DFT results

We ran r²SCAN+rVV10//rev-vdW-DF2 on atomic O on acac-precovered Mo(110) (2.3 acac/nm²) (1.75 nm² cell, acac: acetylacetonate) (remark: the same calculation in rev-vdW-DF2 missed its lab check on clean surfaces; the layer has a lower arrangement that the search missed; the clean surface's cell may differ in width) and found that its coverage-induced change in adsorption energy from the clean surface (positive if weaker) is -0.11 eV.
We ran rev-vdW-DF2 on CH₃CH(CH₃)OH on the cymene-covered Ru(0001) surface (0.6 cymene nm⁻²) (1.59 nm² cell, cymene: p-cymene) (remark: this method missed its lab check on clean surfaces; the clean surface's cell may differ in width) and found that its coverage-induced change in adsorption energy from the clean surface (positive if weaker) is 0.06 eV.